| Formula | Symmetry | Theory | Remark | Highest phonon wavenumber at q = 0 (without LO–TO splitting) [cm-1] |
|---|---|---|---|---|
| TaW5 | C2/m, No. 12 | PBEsol | without LO-TO splitting | 218 |
| LiLuTe2 | R-3m, No. 166 | PET-OMAD-S (machine-learned potential) | without LO-TO splitting | 210 |